DFT results

[Cu(H2O)6]²⁺ complex in water, octahedral, doublet by ωB97M-V/SMD//B3LYP-D4 with 12 explicit outer waters → avg. total IAO charge on outer H₂O 0.60 e
4H-SiC (space group P63mc), interstitial C, net spin 2 μB at charge 0 and 1 μB at charge -1, in a metastable form at charge 0 by HISS (remark: such values missed their lab check) → Franck–Condon relaxation energy in charge state 0 after a vertical transition from charge state -1 1.26 eV, S (q = 0, from the q = -1 geometry) 27, effective harmonic phonon energy of the q = 0 potential energy curve in the 0/-1 configuration coordinate diagram 45 meV, Franck–Condon relaxation energy in charge state -1 after a vertical transition from charge state 0 0.92 eV, S (q = -1, from the q = 0 geometry) 15, effective harmonic phonon energy of the q = -1 potential energy curve in the 0/-1 configuration coordinate diagram 57 meV